[transition-state theory on rev-vdW-DF2//r²SCAN+rVV10 (no better than guessing on published processes)] bare W(110) versus methylated amorphous SiO2 (a model of SiOCH), with 2.8 Si-CH3 and 1.4 OH per nm², initial uptake of tetrakis(dimethylamido)hafnium with no inhibitor, precursor at 10 Pa (remark: this method missed its lab check on sticking probabilities; first steps on ideal surfaces, not a film's selectivity; one patch of a glass that a learned potential made; the slab may have a lower form; this approach missed its lab check on selectivity; uptake on SiOCH may be too high; uptake on W(110) may be too high): log10 of the uptake rate ratio of W(110) to SiOCH at 150 °C = 0.0, log10 of the uptake rate ratio of W(110) to SiOCH at 250 °C = 0.0, log10 of the uptake rate ratio of W(110) to SiOCH at 350 °C = 0.0